{"formula": "Si(110), with one H on each top Si atom", "case": "etch step (*Si)SiF3 + HF(g) + H2O(g) → *SiH + H2O(g) + SiF4(g) (HF breaking the last Si-Si back bond, with H2O as the proton's relay; once the site has reacted with 2 HF), 1.25 nm² cell", "xc": "r2SCAN+rVV10", "remark": "may include the relief of strain in an etched pit", "change in the cell's outward dipole (after the step, with any gaseous product gone, from the surface before the step) [e Å]": 0.16}
{"formula": "α-cristobalite SiO2(101) with 4.9 F per nm²", "case": "etch step (*O)SiF3 + HF(g) + NH3(g) → *OH + NH3(g) + SiF4(g) (HF breaking the last Si-O back bond, with NH3 as the proton's relay; once the site has reacted with 2 HF), 1.63 nm² cell", "xc": "r2SCAN+rVV10", "remark": "the saddle covers only a later part of the step", "change in the cell's outward dipole (at the transition state, from the surface before the step) [e Å]": 0.33}